reaction Ru(hfac)2(CO)2(g) + CH3CH2OH(g) → Ru(s) + 2 Hhfac(g) + CH3CHO(g) + 2 CO(g), Hhfac: hexafluoroacetylacetone (enol), hfac: hexafluoroacetylacetonate; optB88-vdW//rev-vdW-DF2 (remark: this method missed its lab check, putting depositions too far uphill); electronic reaction energy ΔEr 3.00 eV; Gibbs free energy of reaction at 200 °C and 1 bar partial pressure of each gas 0.23 eV; Gibbs free energy of reaction at 300 °C and 1 bar partial pressure of each gas -0.29 eV; Gibbs free energy of reaction at 400 °C and 1 bar partial pressure of each gas -0.80 eV
the reaction W((CH3)3CN)2(N(CH3)2)2(g) + BH3(g) → W(s) + BH2N(CH3)2(g) + HN(CH3)2(g) + 3 C2H4(g) + 2 HCN(g) + 2 H2(g); rev-vdW-DF2 (remark: this method missed its lab check, putting depositions too far uphill); electronic reaction energy ΔEr 5.48 eV; Gibbs free energy of reaction at 200 °C and 1 bar partial pressure of each gas -0.21 eV; Gibbs free energy of reaction at 300 °C and 1 bar partial pressure of each gas -1.25 eV; Gibbs free energy of reaction at 400 °C and 1 bar partial pressure of each gas -2.28 eV